Computed values

Ag₄CaBi₂ (C2/m) | GGA-PBEsol | density of states within about 0.2 eV of the Fermi energy: 0.187 states/eV per atom
NbWMoSe₆ (Cm), biaxially strained by -3% in the (010) plane | rev-vdW-DF2 | density of states within about 0.2 eV of the Fermi energy: 0.413 states/eV per atom
ZrAgGe2 (P4/nmm) | WC | density of states within about 0.2 eV of the Fermi energy: 0.430 states/eV per atom
TiMn₂Se₆ (P3̄m1), at p = 4 GPa | r²SCAN | density of states within about 0.2 eV of the Fermi energy: 0.322 states/eV per atom | electron spin polarization in an energy window around E_F: 62.35 % | highest spin moment of any atom: 3.322 μ_B
CuAl₂O₄ (P4̄2m) | GGA-PBEsol | density of states within about 0.2 eV of the Fermi energy: 0.512 states/eV per atom | electron spin polarization in an energy window around E_F: -99.74 % | Hill-averaged shear modulus G_H: 26.97 GPa | Hill-averaged Young's modulus: 75.07 GPa | elastic stiffness c11: 141.9 GPa | elastic stiffness c12: 135.5 GPa
FePt₂Ga (I4/mmm) | WC | density of states within about 0.2 eV of the Fermi energy: 0.726 states/eV per atom | average electron speed at the Fermi level: 3.241 10⁵ m/s | electron spin polarization in an energy window around E_F: -66.14 % | highest spin moment of any atom: 2.843 μ_B
BaCa2Sn (Cmcm) | r2SCAN-L | density of states within about 0.2 eV of the Fermi energy: 0.409 states/eV per atom
Hf₄TiMo (Amm2), at p = 8 GPa | optB88-vdW | density of states within about 0.2 eV of the Fermi energy: 1.204 states/eV per atom
Ir7Ni (Fm-3m), +3% uniaxial strain along [110], other dimensions held | r²SCAN | density of states within about 0.2 eV of the Fermi energy: 0.846 states/eV per atom | electron spin polarization in an energy window around E_F: -10.63 % | highest spin moment of any atom: 1.114 μ_B
LuRhIn₅ (P4/mmm), lattice fixed to that of ScRhIn₅ | MS1 | density of states within about 0.2 eV of the Fermi energy: 0.288 states/eV per atom
PtPdSi₂ (P2₁/m), biaxially strained by -2% in the (100) plane | r²SCAN | density of states within about 0.2 eV of the Fermi energy: 0.238 states/eV per atom | strain energy E_s: 11.54 meV atom⁻¹ | half-trace of the in-plane stress tensor (compression negative): -5.977 GPa
WMn₂AlB₄ (Pmmm) | DFT-LDA | density of states within about 0.2 eV of the Fermi energy: 0.506 states/eV per atom | electron spin polarization in an energy window around E_F: 31.01 % | highest spin moment of any atom: 0.876 μ_B | magnetocrystalline anisotropy energy (MAE, easy axis positive): -0.002 meV atom⁻¹ | MAE per unit volume (positive for easy-axis anisotropy): -0.035 MJ/m³ | orbital part of the moment on the most strongly magnetic element: 0.002 μ_B
Ag₅F₄Cl (I4/m) | GGA-PBEsol | density of states within about 0.2 eV of the Fermi energy: 0.169 states/eV per atom
In₂Ga₂NAs₃ (P3m1) | DFT-LDA | density of states within about 0.2 eV of the Fermi energy: 0.139 states/eV per atom
MoB4 (Immm) | HISS | density of states within about 0.2 eV of the Fermi energy: 0.059 states/eV per atom | Hill-averaged shear modulus G_H: 279.8 GPa | Hill-averaged Young's modulus: 645.5 GPa | Poisson's ratio ν_H in the Hill approximation: 0.154 | polycrystalline longitudinal elastic wave velocity v_l: 11.08 km s⁻¹ | v_t (polycrystal): 7.087 km s⁻¹
Pd₅Ag (C2/m), biaxially strained by -2% in the (001) plane | HSE | density of states within about 0.2 eV of the Fermi energy: 1.100 states/eV per atom
Al₂W₅ (R3̄m) | r²SCAN | density of states within about 0.2 eV of the Fermi energy: 0.705 states/eV per atom | Hill-averaged shear modulus G_H: 81.10 GPa | Hill-averaged Young's modulus: 217.0 GPa | elastic stiffness c11: 393.3 GPa | elastic stiffness c12: 162.4 GPa | elastic stiffness c13: 110.1 GPa
ZrRhPdPt (Pmmm) | r2SCAN+SOC | density of states within about 0.2 eV of the Fermi energy: 0.739 states/eV per atom
Mn₂IrCo₂PdGa₂ (P4̄m2), under biaxial strain of +2.4% in the (001) plane, other dimensions fixed | GGA-PBEsol | density of states within about 0.2 eV of the Fermi energy: 0.373 states/eV per atom | electron spin polarization in an energy window around E_F: 61.55 % | highest spin moment of any atom: 3.280 μ_B | strain energy E_s: 18.48 meV atom⁻¹ | half-trace of the in-plane stress tensor (compression negative): 9.352 GPa
Ni4Rh5Zn (P4/mmm) | r²SCAN | density of states within about 0.2 eV of the Fermi energy: 1.346 states/eV per atom
PtRh₃Al (Imm2) | r²SCAN | density of states within about 0.2 eV of the Fermi energy: 0.896 states/eV per atom | Hill-averaged shear modulus G_H: 94.17 GPa | Hill-averaged Young's modulus: 250.5 GPa | Poisson's ratio ν_H in the Hill approximation: 0.330 | polycrystalline longitudinal elastic wave velocity v_l: 5.430 km s⁻¹ | v_t (polycrystal): 2.736 km s⁻¹
ZnAl5 (Cmmm) | r²SCAN | density of states within about 0.2 eV of the Fermi energy: 0.308 states/eV per atom
Rb2KAs (P63/mmc), +1% biaxial strain in the (0001) plane | DFT-LDA | density of states within about 0.2 eV of the Fermi energy: 0.806 states/eV per atom
SnGa2GeP4 (Fmm2), on the lattice of SnIn2GeP4 | rMS-RPBEl | density of states within about 0.2 eV of the Fermi energy: 0.278 states/eV per atom